{"compound": "ScIrPdGa", "space_group": "F-43m", "method": "r2SCAN meta-GGA", "Bader volume averaged over Sc sites [Å3]": 9.4, "Bader volume averaged over Ir sites [Å3]": 22.1, "Bader volume averaged over Pd sites [Å3]": 17.7, "Bader volume averaged over Ga sites [Å3]": 12.7}
{"compound": "Ni3P3Sr", "space_group": "Pm-3n, #223", "method": "r2SCAN meta-GGA", "Bader volume averaged over Sr sites [Å3]": 18.6, "Bader volume averaged over Ni sites [Å3]": 13.5, "Bader volume averaged over P sites [Å3]": 19.4}
{"compound": "Cu3La2", "space_group": "Cmcm, #63", "method": "r2SCAN meta-GGA", "Bader volume averaged over La sites [Å3]": 25.0, "Bader volume averaged over Cu sites [Å3]": 20.7}
{"compound": "CuMg14O16Zn", "space_group": "Pmmm, #47", "method": "r2SCAN+U", "Bader volume averaged over Cu sites [Å3]": 8.7, "Bader volume averaged over Mg sites [Å3]": 4.5, "Bader volume averaged over Zn sites [Å3]": 8.6, "Bader volume averaged over O sites [Å3]": 13.7}
{"compound": "InTa4Te8", "space_group": "F-43m", "method": "r2SCAN+rVV10", "Bader volume averaged over In sites [Å3]": 23.2, "Bader volume averaged over Ta sites [Å3]": 16.5, "Bader volume averaged over Te sites [Å3]": 33.5}
{"compound": "Co2GaNi2", "space_group": "R-3m, #166", "method": "r2SCAN meta-GGA", "Bader volume averaged over Co sites [Å3]": 11.0, "Bader volume averaged over Ni sites [Å3]": 11.6, "Bader volume averaged over Ga sites [Å3]": 11.6}
{"compound": "La11Mg9Pd4", "space_group": "Cmmm, #65", "method": "r2SCAN meta-GGA", "Bader volume averaged over La sites [Å3]": 29.4, "Bader volume averaged over Mg sites [Å3]": 25.7, "Bader volume averaged over Pd sites [Å3]": 34.4}
{"compound": "Co16Mg6Si7", "space_group": "Fm-3m, #225", "method": "r2SCAN meta-GGA", "Bader volume averaged over Mg sites [Å3]": 5.8, "Bader volume averaged over Co sites [Å3]": 13.9, "Bader volume averaged over Si sites [Å3]": 13.9}
{"compound": "Ba4AsP2", "space_group": "I-42d", "method": "r2SCAN+rVV10", "Bader volume averaged over Ba sites [Å3]": 28.4, "Bader volume averaged over As sites [Å3]": 41.5, "Bader volume averaged over P sites [Å3]": 39.6}
{"compound": "FrI3K2", "space_group": "P-3m1, #164", "method": "r2SCAN+rVV10", "Bader volume averaged over Fr sites [Å3]": 46.7, "Bader volume averaged over K sites [Å3]": 23.3, "Bader volume averaged over I sites [Å3]": 63.3}
{"compound": "CuHgSCl", "space_group": "Pbam", "method": "r2SCAN+rVV10", "Bader volume averaged over Cu sites [Å3]": 14.3, "Bader volume averaged over Hg sites [Å3]": 23.6, "Bader volume averaged over S sites [Å3]": 22.6, "Bader volume averaged over Cl sites [Å3]": 27.1}
{"compound": "BaFN2", "space_group": "Pmmn, #59", "method": "r2SCAN meta-GGA", "Bader volume averaged over Ba sites [Å3]": 23.8, "Bader volume averaged over N sites [Å3]": 15.1, "Bader volume averaged over F sites [Å3]": 14.9}
{"compound": "At2MgO6", "space_group": "P2_1, #4", "method": "r2SCAN meta-GGA", "Bader volume averaged over Mg sites [Å3]": 4.7, "Bader volume averaged over At sites [Å3]": 16.1, "Bader volume averaged over O sites [Å3]": 15.0}
{"compound": "Ag2HgS2SnTe2", "space_group": "Fmm2, #42", "method": "r2SCAN+rVV10", "Bader volume averaged over Ag sites [Å3]": 23.5, "Bader volume averaged over Hg sites [Å3]": 27.6, "Bader volume averaged over Sn sites [Å3]": 22.4, "Bader volume averaged over Te sites [Å3]": 38.3, "Bader volume averaged over S sites [Å3]": 27.4}
{"compound": "BeHg3Se4", "space_group": "I-42m, #121", "method": "r2SCAN+rVV10", "Bader volume averaged over Hg sites [Å3]": 26.2, "Bader volume averaged over Be sites [Å3]": 2.4, "Bader volume averaged over Se sites [Å3]": 30.4}
{"compound": "La2Rh5Zn2Bi", "space_group": "P4/mbm", "method": "r2SCAN meta-GGA", "Bader volume averaged over La sites [Å3]": 19.6, "Bader volume averaged over Rh sites [Å3]": 19.3, "Bader volume averaged over Zn sites [Å3]": 11.8, "Bader volume averaged over Bi sites [Å3]": 22.7}
{"compound": "Pd5SeZn", "space_group": "P4/mmm, #123", "method": "r2SCAN meta-GGA", "Bader volume averaged over Pd sites [Å3]": 16.4, "Bader volume averaged over Zn sites [Å3]": 11.3, "Bader volume averaged over Se sites [Å3]": 16.3}
{"compound": "CHf3Se3", "space_group": "P2_1/m, #11", "method": "r2SCAN meta-GGA", "Bader volume averaged over Hf sites [Å3]": 13.0, "Bader volume averaged over C sites [Å3]": 15.5, "Bader volume averaged over Se sites [Å3]": 27.2}
{"compound": "C14H14F2N2NiO10S2", "space_group": "P-1, #2", "method": "r2SCAN+rVV10", "Bader volume averaged over F sites [Å3]": 14.5}
{"compound": "ErZn12", "space_group": "I4/mmm", "method": "r2SCAN meta-GGA", "Bader volume averaged over Er sites [Å3]": 16.6, "Bader volume averaged over Zn sites [Å3]": 14.8}
{"compound": "C15H11Cl2N3O2S", "space_group": "P-1, #2", "method": "r2SCAN+rVV10", "Bader volume averaged over C sites [Å3]": 9.8, "Bader volume averaged over H sites [Å3]": 5.4, "Bader volume averaged over O sites [Å3]": 18.2, "Bader volume averaged over N sites [Å3]": 12.4, "Bader volume averaged over S sites [Å3]": 31.6, "Bader volume averaged over Cl sites [Å3]": 30.7}
{"compound": "AgAl3Ni2", "space_group": "P4/mmm, #123", "method": "r2SCAN meta-GGA", "Bader volume averaged over Ni sites [Å3]": 18.6, "Bader volume averaged over Ag sites [Å3]": 20.1, "Bader volume averaged over Al sites [Å3]": 7.3}
{"compound": "P2PdRb4Se8", "space_group": "P-1, #2", "method": "r2SCAN+rVV10", "Bader volume averaged over Rb sites [Å3]": 28.8, "Bader volume averaged over Pd sites [Å3]": 21.0, "Bader volume averaged over P sites [Å3]": 15.3, "Bader volume averaged over Se sites [Å3]": 36.9}
{"compound": "MgAgAu4Al2", "space_group": "R-3m", "method": "r2SCAN meta-GGA", "Bader volume averaged over Mg sites [Å3]": 5.2, "Bader volume averaged over Ag sites [Å3]": 15.5, "Bader volume averaged over Au sites [Å3]": 24.0, "Bader volume averaged over Al sites [Å3]": 8.3}
{"compound": "S8V4W", "space_group": "P6_3/mmc, #194", "method": "r2SCAN meta-GGA", "Bader volume averaged over W sites [Å3]": 13.7, "Bader volume averaged over V sites [Å3]": 9.3, "Bader volume averaged over S sites [Å3]": 20.4}
{"compound": "CrHfIr2", "space_group": "P4/mmm, #123", "method": "r2SCAN meta-GGA", "Bader volume averaged over Hf sites [Å3]": 11.6, "Bader volume averaged over Cr sites [Å3]": 10.4, "Bader volume averaged over Ir sites [Å3]": 20.2}
{"compound": "AlGeZr4", "space_group": "P4/mcc, #124", "method": "r2SCAN meta-GGA", "Bader volume averaged over Zr sites [Å3]": 19.4, "Bader volume averaged over Al sites [Å3]": 22.5, "Bader volume averaged over Ge sites [Å3]": 22.8}
{"compound": "Ce2Rb2S6Sc", "space_group": "C2/m, #12", "method": "r2SCAN+rVV10", "Bader volume averaged over Rb sites [Å3]": 28.6, "Bader volume averaged over Ce sites [Å3]": 19.2, "Bader volume averaged over Sc sites [Å3]": 10.4, "Bader volume averaged over S sites [Å3]": 33.6}
{"compound": "Al3ZnZr2", "space_group": "P6_3/mmc, #194", "method": "r2SCAN meta-GGA", "Bader volume averaged over Zr sites [Å3]": 17.2, "Bader volume averaged over Zn sites [Å3]": 19.6, "Bader volume averaged over Al sites [Å3]": 16.6}
{"compound": "AgCaMg", "space_group": "Pnma, #62", "method": "r2SCAN meta-GGA", "Bader volume averaged over Ca sites [Å3]": 16.0, "Bader volume averaged over Mg sites [Å3]": 11.8, "Bader volume averaged over Ag sites [Å3]": 46.7}
{"compound": "Ta2IrSe6", "space_group": "C2/m", "method": "r2SCAN+rVV10", "Bader volume averaged over Ir sites [Å3]": 16.9, "Bader volume averaged over Ta sites [Å3]": 13.1, "Bader volume averaged over Se sites [Å3]": 26.3}
{"compound": "GeLiO5Sb", "space_group": "C2/c, #15", "method": "r2SCAN meta-GGA", "Bader volume averaged over Li sites [Å3]": 3.8, "Bader volume averaged over Ge sites [Å3]": 7.5, "Bader volume averaged over Sb sites [Å3]": 8.7, "Bader volume averaged over O sites [Å3]": 14.7}